{"compound": "unsupported (112) nanosheet comprising 8 cationic layers of t-HfO2 (P42/nmc)", "system": "-3% biaxially strained bare slab, indexed to a 3.6 × 3.6 × 5.2 Å cell", "method": "r2SCAN+rVV10", "remark": "not checked against measurements; it may have no barrier to the lower form; only metastable", "avg. cation Bader charge, cation layer no. 1 from surface, avg. of both faces [e]": 2.61, "avg. cation Bader charge, cation layer no. 2 from surface, avg. of both faces [e]": 2.62, "avg. cation Bader charge, cation layer no. 3 from surface, avg. of both faces [e]": 2.67, "avg. cation Bader charge, cation layer no. 4 from surface, avg. of both faces [e]": 2.65}